Simulation summary

* amorphous In-Ga-Zn oxide (In:Ga:Zn = 2:3:1), O atom (neighbours Ga at 1.84 Å (which has 5 O), Zn at 1.97 Å (4 O), In at 2.06 Å (5 O)), defect-free, quenched sample 8, 1 eV broadening, energy scale calibrated to ZnO's measured peak: r2SCAN with half a core hole (remark: such values missed their lab check; a learned potential made the glass) O K-edge XAS peak position (5th of 5 peaks) 547.3 eV
* amorphous 3:1:2 indium-gallium-zinc oxide, O atom (neighbours Ga at 1.95 Å (which has 5 O), Zn at 1.97 Å (4 O), In at 2.17 Å (6 O), In at 2.43 Å (6 O)), no defects, quench #2, broadening = 1 eV, energy calibrated to expt. ZnO peak: LAK with a full core hole on r2SCAN geometries (remark: such values missed their lab check; a learned potential made the glass) O K-edge XAS peak position (5th of 5 peaks) 544.5 eV
* amorphous InGaZnO4 (a-InGaZnO4), O atom (neighbours In at 2.05 Å (which has 5 O), In at 2.10 Å (5 O), In at 2.15 Å (5 O)), no defects, quench #4, broadening = 1 eV, energy calibrated to expt. ZnO peak: LAK with a full core hole on r2SCAN geometries (remark: such values missed their lab check; a learned potential made the glass) O K-edge XAS peak position (5th of 5 peaks) 543.7 eV
* Ga-Zn-O in the amorphous phase (Ga:Zn at. ratio 5:1), O atom (neighbours Ga at 1.81 Å (which has 4 O), Ga at 1.83 Å (4 O), Zn at 2.08 Å (5 O); 2.68 Å from the defect) at an O vacancy (charge 0; the missing O was bonded to 3 Ga; nearest metals Ga at 1.6 Å, Ga at 1.7 Å, Ga at 2.3 Å, Ga at 3.2 Å and Ga at 3.3 Å), 1 eV broadening, energies calibrated against the measured ZnO peak: r2SCAN with half a core hole (remark: such values missed their lab check; a learned potential made the glass; includes a lasting rearrangement of the glass) O K-edge XAS peak position (5th of 5 peaks) 546.7 eV
* amorphous 1:3:2 indium-gallium-zinc oxide, O atom (neighbours Ga at 1.92 Å (which has 4 O), Ga at 1.97 Å (4 O), In at 2.18 Å (5 O); 2.51 Å from the defect) at an O vacancy (charge +2; the missing O was bonded to 1 In and 2 Ga; nearest metals Ga at 2.3 Å, In at 2.3 Å, Ga at 2.8 Å, Ga at 3.2 Å and Ga at 3.2 Å), 1 eV broadening, energies calibrated against the measured ZnO peak: LAK with a full core hole on r2SCAN geometries (remark: such values missed their lab check; a learned potential made the glass) O K-edge XAS peak position (5th of 5 peaks) 542.4 eV
* amorphous In-Ga oxide (In:Ga = 1:2), O atom (neighbours Ga at 1.91 Å (which has 5 O), Ga at 2.00 Å (5 O), In at 2.10 Å (5 O)), defect-free, quenched sample 3, 1 eV broadening, energy scale calibrated to ZnO's measured peak: r2SCAN with half a core hole (remark: such values missed their lab check; a learned potential made the glass) O K-edge XAS peak position (5th of 5 peaks) 545.2 eV